Calculated properties

PBEsol gives AlMg2Zn3 in R-3m an elastic constant C33 of 105.7 GPa, an elastic constant C44 of 21.04 GPa, a Poisson's ratio (Hill average) of 0.350, a longitudinal speed of sound in a polycrystal of 4.659 km/s, a transverse speed of sound in a polycrystal of 2.239 km/s and an elastic Debye temperature of 293.7 K. rVV10 gives GeS5Sc2Sn in R3m an elastic constant C33 of 25.29 GPa, an elastic constant C44 of 12.53 GPa and a Poisson's ratio (Hill average) of 0.261. HSE06 gives Co2Si3V in P-4m2 an elastic constant C33 of 334.2 GPa, an elastic constant C44 of 113.4 GPa, a Poisson's ratio (Hill average) of 0.301, a longitudinal speed of sound in a polycrystal of 7.737 km/s, a transverse speed of sound in a polycrystal of 4.130 km/s and an elastic Debye temperature of 588.7 K. HSE06 predicts that CScY2Zn in P4/mmm has an elastic constant C33 of 195.4 GPa, an elastic constant C44 of 62.00 GPa, a Poisson's ratio (Hill average) of 0.190, a longitudinal speed of sound in a polycrystal of 6.058 km/s, a transverse speed of sound in a polycrystal of 3.748 km/s and an elastic Debye temperature of 441.6 K. PBEsol predicts that BeCo3Ta2 in R-3m has an elastic constant C33 of 426.7 GPa, an elastic constant C44 of 84.46 GPa, a Poisson's ratio (Hill average) of 0.302, a longitudinal speed of sound in a polycrystal of 5.608 km/s, a transverse speed of sound in a polycrystal of 2.986 km/s and an elastic Debye temperature of 435.6 K. HSE12s predicts that AlW2 in I4/mcm has an elastic constant C33 of 441.1 GPa, an elastic constant C44 of 132.7 GPa, a Poisson's ratio (Hill average) of 0.290, a longitudinal speed of sound in a polycrystal of 5.479 km/s, a transverse speed of sound in a polycrystal of 2.979 km/s and an elastic Debye temperature of 400.6 K. PBEsol predicts that As2In3 in R-3m has an elastic constant C33 of 86.03 GPa, an elastic constant C44 of 27.02 GPa, a Poisson's ratio (Hill average) of 0.306, a longitudinal speed of sound in a polycrystal of 3.645 km/s, a transverse speed of sound in a polycrystal of 1.925 km/s and an elastic Debye temperature of 222.9 K. r2SCAN gives Ni3FeAl4 in P4/mmm an elastic constant C33 of 203.3 GPa, an elastic constant C44 of 136.5 GPa, a Poisson's ratio (Hill average) of 0.314, a longitudinal speed of sound in a polycrystal of 6.846 km/s, a transverse speed of sound in a polycrystal of 3.562 km/s and an elastic Debye temperature of 523.2 K. r2SCAN predicts that ScSb2InO6 in R3 (remark: doubtful) has an elastic constant C33 of 101.7 GPa, an elastic constant C44 of 21.22 GPa, a highest zone-centre vibration of the computed cell of 728.1 cm⁻¹, a Poisson's ratio (Hill average) of 0.339, a longitudinal speed of sound in a polycrystal of 4.856 km/s and a transverse speed of sound in a polycrystal of 2.397 km/s. PBEsol gives MgPd2Pt in P4/mmm an elastic constant C33 of 219.5 GPa, an elastic constant C44 of 91.03 GPa, a Drude plasma energy (mean over directions) of 6.122 eV, a Drude plasma energy (in the basal plane) of 5.831 eV, a Drude plasma energy (along c) of 6.668 eV and a resistivity times mean free path, ρλ (mean over directions) of 6.776 10⁻¹⁶ Ω m². PBEsol gives PdSnZr in P63mc an elastic constant C33 of 148.9 GPa, an elastic constant C44 of 65.38 GPa, a Drude plasma energy (in the basal plane) of 2.200 eV, a resistivity times mean free path, ρλ (mean over directions) of 42.09 10⁻¹⁶ Ω m², a resistivity times mean free path, ρλ (in the basal plane) of 42.73 10⁻¹⁶ Ω m² and a Poisson's ratio (Hill average) of 0.296. PBE0 predicts that MgBeZn2O4 in I-42m has an elastic constant C33 of 190.9 GPa, an elastic constant C44 of 99.61 GPa, a Poisson's ratio (Hill average) of 0.321, a longitudinal speed of sound in a polycrystal of 7.285 km/s, a transverse speed of sound in a polycrystal of 3.744 km/s and an elastic Debye temperature of 572.4 K. PBEsol predicts that Ge4Ru3W in R3 has an elastic constant C33 of 368.1 GPa, an elastic constant C44 of 67.32 GPa, a Poisson's ratio (Hill average) of 0.319, a longitudinal speed of sound in a polycrystal of 5.270 km/s, a transverse speed of sound in a polycrystal of 2.716 km/s and an elastic Debye temperature of 372.4 K. PBEsol predicts that Zr2Ag3 in P4/nmm has an elastic constant C33 of 187.4 GPa, an elastic constant C44 of 68.31 GPa and a Poisson's ratio (Hill average) of 0.350. HSE06 gives Ge2PdTa in P4/nmm an elastic constant C33 of 249.7 GPa, an elastic constant C44 of 89.64 GPa, a Poisson's ratio (Hill average) of 0.303, a longitudinal speed of sound in a polycrystal of 4.891 km/s, a transverse speed of sound in a polycrystal of 2.601 km/s and an elastic Debye temperature of 343.7 K. vdW-DF3-opt2 gives AlO3Sc in R3c an elastic constant C33 of 248.9 GPa, an elastic constant C44 of 101.9 GPa, a highest zone-centre vibration of the computed cell of 696.4 cm⁻¹, a Poisson's ratio (Hill average) of 0.269, a longitudinal speed of sound in a polycrystal of 8.938 km/s and a transverse speed of sound in a polycrystal of 5.026 km/s. As measured, AlO3Sc (Pnma) has a longitudinal speed of sound of 9.25 km/s (polycrystal, bulk density 4.15 g/cm3) and a transverse speed of sound of 4.86 km/s (polycrystal, bulk density 4.15 g/cm3). HSE06 gives Ba2Cu3 in R-3m an elastic constant C33 of 33.96 GPa, an elastic constant C44 of 17.07 GPa, a Poisson's ratio (Hill average) of 0.276, a longitudinal speed of sound in a polycrystal of 2.898 km/s, a transverse speed of sound in a polycrystal of 1.612 km/s and an elastic Debye temperature of 171.4 K. PBEsol predicts that Ir3PtRh4 in R-3m has an elastic constant C33 of 626.2 GPa, an elastic constant C44 of 171.3 GPa, a highest zone-centre vibration of the computed cell of 245.0 cm⁻¹, an energy of mixing from IrRh and PtRh in the R-3m structure of 20.70 meV/atom, a Poisson's ratio (Hill average) of 0.257 and a longitudinal speed of sound in a polycrystal of 5.756 km/s. PBEsol predicts that Ba2H4Pd in I4/mmm has an elastic constant C33 of 52.03 GPa, an elastic constant C44 of 5.39 GPa, a Poisson's ratio (Hill average) of 0.341, a longitudinal speed of sound in a polycrystal of 3.043 km/s, a transverse speed of sound in a polycrystal of 1.495 km/s and an elastic Debye temperature of 195.1 K. PBEsol predicts that GaI4LiNa2 in I4/mmm has an elastic constant C33 of 43.64 GPa, an elastic constant C44 of 7.04 GPa, a highest zone-centre vibration of the computed cell of 199.8 cm⁻¹, a Poisson's ratio (Hill average) of 0.275, a longitudinal speed of sound in a polycrystal of 2.800 km/s and a transverse speed of sound in a polycrystal of 1.560 km/s. PBEsol gives As2AuTi6 in P-62m an elastic constant C33 of 200.3 GPa, an elastic constant C44 of 87.00 GPa, a Poisson's ratio (Hill average) of 0.286, a longitudinal speed of sound in a polycrystal of 5.839 km/s, a transverse speed of sound in a polycrystal of 3.196 km/s and an elastic Debye temperature of 419.8 K. r2SCAN gives Mg3N2 in P63/mmc an elastic constant C33 of 226.7 GPa, an elastic constant C44 of 92.13 GPa, a Poisson's ratio (Hill average) of 0.223, a longitudinal speed of sound in a polycrystal of 9.191 km/s, a transverse speed of sound in a polycrystal of 5.485 km/s and an elastic Debye temperature of 779.5 K. PBEsol predicts that BaGa3Si in I4mm has an elastic constant C33 of 107.5 GPa, an elastic constant C44 of 54.46 GPa, a Drude plasma energy (mean over directions) of 4.626 eV, a Drude plasma energy (in the basal plane) of 5.456 eV, a Drude plasma energy (along c) of 2.161 eV and a resistivity times mean free path, ρλ (mean over directions) of 23.89 10⁻¹⁶ Ω m². r2SCAN predicts that RuZr in R-3m has an elastic constant C33 of 285.0 GPa, an elastic constant C44 of 109.8 GPa, a highest zone-centre vibration of the computed cell of 212.6 cm⁻¹, a Poisson's ratio (Hill average) of 0.299, a longitudinal speed of sound in a polycrystal of 5.829 km/s and a transverse speed of sound in a polycrystal of 3.121 km/s. HSE06 predicts that LaIrAl3 in I4mm has an elastic constant C33 of 159.6 GPa, an elastic constant C44 of 37.21 GPa, a Poisson's ratio (Hill average) of 0.329, a longitudinal speed of sound in a polycrystal of 4.593 km/s, a transverse speed of sound in a polycrystal of 2.319 km/s and an elastic Debye temperature of 284.1 K. PBEsol predicts that ordered Sr0.5Ca0.5BiO3 in R3 has an elastic constant C33 of 103.7 GPa, an elastic constant C44 of 46.57 GPa, a highest zone-centre vibration of the computed cell of 588.3 cm⁻¹, an energy of mixing from CaBiO3 and SrBiO3 in the R3 structure of -15.91 meV/atom, a Poisson's ratio (Hill average) of 0.298 and a longitudinal speed of sound in a polycrystal of 4.551 km/s. LC-ωPBE gives CdCu2Se4Si in I-42m an elastic constant C33 of 92.21 GPa, an elastic constant C44 of 39.29 GPa, a Poisson's ratio (Hill average) of 0.325, a longitudinal speed of sound in a polycrystal of 4.531 km/s, a transverse speed of sound in a polycrystal of 2.308 km/s and an elastic Debye temperature of 275.8 K. PBEsol predicts that RuCu2Al4 in I4/mmm has an elastic constant C33 of 168.8 GPa, an elastic constant C44 of 105.5 GPa, a Poisson's ratio (Hill average) of 0.292, a longitudinal speed of sound in a polycrystal of 6.436 km/s, a transverse speed of sound in a polycrystal of 3.490 km/s and an elastic Debye temperature of 476.8 K. r2SCAN predicts that ordered Ba0.5Ca0.5NiSi in P4mm has an elastic constant C33 of 25.76 GPa, an elastic constant C44 of 17.04 GPa, a Poisson's ratio (Hill average) of 0.197, a longitudinal speed of sound in a polycrystal of 3.730 km/s, a transverse speed of sound in a polycrystal of 2.292 km/s and an elastic Debye temperature of 263.4 K. PBEsol predicts that Ti2PtCuIn2 in P-6m2 has an elastic constant C33 of 217.7 GPa, an elastic constant C44 of 40.72 GPa, a Drude plasma energy (mean over directions) of 4.178 eV, a Drude plasma energy (in the basal plane) of 2.608 eV, a Drude plasma energy (along c) of 6.226 eV and a resistivity times mean free path, ρλ (mean over directions) of 10.65 10⁻¹⁶ Ω m². HSE06 predicts that BCr2Ga in P63/mmc has an elastic constant C33 of 321.5 GPa, an elastic constant C44 of 191.5 GPa, a Poisson's ratio (Hill average) of 0.249, a longitudinal speed of sound in a polycrystal of 7.267 km/s, a transverse speed of sound in a polycrystal of 4.201 km/s and an elastic Debye temperature of 622.5 K. PBEsol predicts that Rb5NaO2Te in P4/mmm has an elastic constant C33 of 28.85 GPa, an elastic constant C44 of 5.21 GPa, a Poisson's ratio (Hill average) of 0.328, a longitudinal speed of sound in a polycrystal of 2.965 km/s, a transverse speed of sound in a polycrystal of 1.500 km/s and an elastic Debye temperature of 153.5 K.